First-principles data

We ran r2SCAN on Sr2Pr2O5 (space group R-3m) (remark: 4f moments left out) and found that its net magnetic moment is 0.00 μB per atom.
When sinhalite (MgAlBO4) is calculated with r2SCAN, the net magnetic moment is 0.00 μB per atom.
We ran r2SCAN on Au4Ti3O8 (space group R-3m) and found that its net magnetic moment is 0.00 μB per atom.
We ran r2SCAN on Cs2LiAlCl6 (space group Fm-3m) and found that its net magnetic moment is 0.00 μB per atom.
When mercury (space group R-3m) is calculated with r2SCAN, the net magnetic moment is 0.00 μB per atom.
We ran HSE06 on TaSi4N7 (space group F-43m) and found that its net magnetic moment is 0.00 μB per atom.
When KBa15Sr7GdAs16 (space group P1) is calculated with r2SCANh, the net magnetic moment is 0.17 μB per atom.
When InTa4S8 (space group R3m) is calculated with r2SCAN (remark: the magnetic order is undecided), the net magnetic moment is 0.08 μB per atom.
When tetragonal terbium pyrogermanate is calculated with r2SCAN (remark: 4f moments left out), the net magnetic moment is 0.00 μB per atom.
When HfRu(CN)6 (space group Fm-3m) is calculated with r2SCAN, the net magnetic moment is 0.00 μB per atom.
When Ti3Ag2ZnGa6 (space group P4/mmm) is calculated with r2SCAN+rVV10, the net magnetic moment is 0.00 μB per atom.
We ran HSE06+D3 on ErGeSe3 (space group R-3) (remark: 4f moments left out) and found that its net magnetic moment is 0.00 μB per atom.
When RhGeP (space group P21/c) is calculated with r2SCAN, the net magnetic moment is 0.00 μB per atom.
When CsSc16Hf6Te36 (space group P2/m) is calculated with r2SCAN+rVV10, the net magnetic moment is 0.00 μB per atom.
We ran r2SCAN on Zn23Cr7TiSnN32 (space group Cm) and found that its net magnetic moment is 0.00 μB per atom.
We ran r2SCAN+rVV10 on Zn2Ni(BF4)2F6 (space group P-3) and found that its net magnetic moment is 0.00 μB per atom.
We ran HSE06 on Cd2I2BrCl (space group Cmc2_1) and found that its net magnetic moment is 0.00 μB per atom.
We ran r2SCAN+rVV10 on CdPtO2(OH)2 (space group C2/c) and found that its net magnetic moment is 0.00 μB per atom.
When Na2Ta5N8 (space group P2/m) is calculated with r2SCAN, the net magnetic moment is 0.00 μB per atom.
When TiNb2Co2NiSi3 (space group Pnma) is calculated with r2SCAN, the net magnetic moment is 0.00 μB per atom.
We ran r2SCAN on Tm3Bi13O24 (space group P1) (remark: 4f moments left out) and found that its net magnetic moment is 0.00 μB per atom.
We ran r2SCAN on Sc2SnTe (space group P4/nmm) and found that its net magnetic moment is 0.00 μB per atom.
When TlZn7Sc15HfO32 (space group Cm) is calculated with r2SCANh, the net magnetic moment is 0.00 μB per atom.
We ran r2SCAN on SrLa7Cr4Ru4O24 (space group P1) (remark: the magnetic order is undecided) and found that its net magnetic moment is 0.12 μB per atom.
When BaLa3Zn4 (space group Im-3m) is calculated with r2SCAN, the net magnetic moment is 0.00 μB per atom.
We ran r2SCAN on VW6O12 (space group R-3) (remark: the magnetic order is undecided) and found that its net magnetic moment is 0.00 μB per atom.
We ran HSE06 on Cu3ZnInSnO6 (space group P2_1) and found that its net magnetic moment is 0.00 μB per atom.
We ran r2SCAN on Zr8AgAl2Pb4N4 (space group Pmm2) and found that its net magnetic moment is 0.00 μB per atom.
We ran HSEsol on SrCuSF (space group P4/nmm) and found that its net magnetic moment is 0.00 μB per atom.
We ran PBEsol on Y4Cd3F18 (space group I-43m) and found that its net magnetic moment is 0.00 μB per atom.
We ran PBEsol on Ti5H4S2 (space group I4/mmm) and found that its net magnetic moment is 0.00 μB per atom.
When Cs2S2 (space group Immm) is calculated with r2SCAN+rVV10, the net magnetic moment is 0.00 μB per atom.